bare monoclinic HfO2(-111), C atom (bonded to 2 H and 2 C; one of 2 alike) of intact adsorbed Ru(EtCp)2, coverage 0.76 per nm² | PBEsol ΔSCF on r2SCAN+rVV10 geometries (remark: its lab check passed, but had no case like this) | C 1s binding energy (referenced to the vacuum level of the adsorbate-free surface, calibrated to one measured line): 290.41 eV